HSE06@PBE run on monoclinic In2GaAlAs4 (Cm, No. 8), (010) face, 4.2 Å film finished: ionization potential (IP) = 5.6 eV
DFT (PBEsol) run on Ge3SSeTe (Cm), (010) surface, 10.0 Å film finished: ionization potential (IP) = 5.0 eV
PBE+D4 run on rock-salt aluminum nitride, (110) face, 10.1 Å film finished: ionization potential (IP) = 4.7 eV; vs lab value: AlN (P63mc): ionisation energy = 9.5 eV (air-exposed epitaxial film, unchanged after sputter and anneal, synchrotron ARUPS)
DFT-LDA run on rhombohedral Bi2Se3 (R-3m), sheet, 2 layers finished: ionization potential (IP) = 5.9 eV
r2SCAN meta-GGA run on silica (SiO2), (001)-oriented film, about 8 Å thick finished: ionization potential (IP) = 7.2 eV
DFT (PBEsol) run on rhombohedral MgCdZn2S4 (R3m, No. 160), (11-20) face, 9.8 Å film finished: ionization potential (IP) = 6.0 eV
DFT-LDA run on tetragonal tin monoxide, nanosheet, 3 layers finished: ionization potential (IP) = 4.3 eV; vs lab value: SnO (P4/nmm): ionisation energy = 4.65 eV (film, p-type, measured in air, photoelectron spectroscopy in air)
DFT (PBE) run on AsSbSTe2, nanosheet, under +1.5% of biaxial strain in its plane (remark: doubtful) finished: ionization potential (IP) = 5.8 eV
DFT (PBEsol) run on rhombohedral In3Ga2P2As3 (R3m, No. 160), (11-20) face, 4.1 Å film finished: ionization potential (IP) = 5.3 eV
DFT (PBEsol) run on GaAl2As3 (I-4m2), (100) surface, 10.1 Å film finished: ionization potential (IP) = 5.2 eV
DFT (PBEsol) run on hexagonal Ga3PAs2 (P6_3mc, No. 186), (10-10) face, 10.2 Å film finished: ionization potential (IP) = 4.9 eV
DFT-LDA run on trigonal MnZnSe2 (P3m1, No. 156), (11-20) face, 4.0 Å film finished: ionization potential (IP) = 5.3 eV
r2SCAN meta-GGA run on monoclinic Pb2SnS2Se (Cm, No. 8), (010) face, 6.4 Å film finished: ionization potential (IP) = 4.6 eV
r2SCAN meta-GGA run on trigonal GeSi3C3Sn (P3m1, No. 156), (11-20) face, 6.8 Å film finished: ionization potential (IP) = 4.8 eV
HSE06 hybrid DFT run on monoclinic Bi4Sb2STe8 (C2/m, No. 12), nanosheet, 1 layer finished: ionization potential (IP) = 5.5 eV
rev-vdW-DF2 run on rhombohedral Sb2SeTe2 (R3m, No. 160), nanosheet, 2 layers (remark: doubtful) finished: ionization potential (IP) = 4.7 eV